formula & symmetry & theory & theoretical band gap E$_{g}$ [eV] & lab value \\
\hline
Rb3 Te6 U1 Y2 & #12 & r2SCAN+rVV10 & 0.42 & - \\
KGaSiO4 & P31c & DFT-HSE06 & 5.85 & - \\
orthorhombic BaYbMnSe$_{3}$ & Cmcm, #63 & DFT-HSE06 & 1.21 & - \\
skutterudite CoAs$_{3}$ & Im$\bar{3}$, #204 & DFT-HSE06 & 0.61 & band gap 0.18 eV (skutterudite, polycrystal, hot-pressed, resistivity) \\
NaV(SO4)2 & C2/m & DFT-HSE06 & 3.21 & - \\
tetragonal RbVCl$_{2}$F & P4/mmm, #123 & DFT-HSE06 & 3.84 & - \\
orthorhombic Rb$_{2}$CrI$_{2}$Cl$_{2}$ & Cmce, #64 & r2SCAN+U+rVV10 & 1.39 & - \\
cubic GdNiSb & - & DFT-r2SCAN & 0.45 & - \\
tetragonal La$_{4}$Sn$_{2}$Sb & I$\bar{4}$2d, #122 & DFT-r2SCAN & 0.00 & - \\
hexagonal Zr$_{6}$FeAl$_{2}$ & P$\bar{6}$2m, #189 & DFT-r2SCAN & 0.00 & - \\
C12H32CuLi2O18 & P1 & DFT-HSE06 & 3.98 & - \\
hexagonal LaNiZn$_{4}$ & P$\bar{6}$m2, #187 & DFT-r2SCAN & 0.00 & - \\
tetragonal Tl$_{5}$I$_{4}$Cl & I4, #79 & DFT-HSE06 & 2.69 & - \\
ZrFeCo2 & R-3m & DFT-HSE06 & 0.00 & - \\
triclinic CuSeO$_{3}$ & P$\bar{1}$, #2 & DFT-HSE06 & 3.15 & CuSeO3 (phase not stated): band gap 3.9 eV \\
orthorhombic LiScZrS$_{4}$ & Imma, #74 & DFT-HSE06 & 1.95 & - \\